{"compound": "bare monoclinic HfO2(-111)", "system": "ordered monolayer of the thiol C11H24S (R-SH → RS* + H*, R = undecyl, H* on a surface anion)", "method": "optB88-vdW on rev-vdW-DF2 geometries", "remark": "this kind of calculation missed its lab check; at one density or more, protons moved, so the layer isn't quite the equation's product", "packing density with the lower energy per molecule (2.29 vs. 4.58) [molecules/nm²]": 2.29}
{"compound": "α-Al2O3 (surface orientation (0001), no adsorbates)", "system": "ordered monolayer of the amine C18H39N (R-NH2 → RNH2*, R = octadecyl)", "method": "BEEF-vdW on rev-vdW-DF2 geometries", "remark": "this kind of calculation missed its lab check", "most favourable monolayer density in terms of energy per molecule (of 2.56, 3.41 and 5.11) [molecules/nm²]": 2.56}
{"compound": "Cu(100) (clean surface)", "system": "ordered monolayer of the thiol C6H6S (R-SH → RS* + ½ H2, R = phenyl)", "method": "rev-vdW-DF2", "remark": "this kind of calculation missed its lab check; without the metal adatoms that real thiolates bind", "most favourable monolayer density in terms of energy per molecule (of 3.94, 4.51 and 5.26) [molecules/nm²]": 3.94}
{"compound": "Mo(110) (clean surface)", "system": "ordered monolayer of the sulfonic acid C12H26O3S (R-SO3H → RSO3* + ½ H2, R = dodecyl)", "method": "rev-vdW-DF2", "remark": "this kind of calculation missed its lab check", "most favourable monolayer density in terms of energy per molecule (of 3.58, 4.09 and 4.77) [molecules/nm²]": 4.77}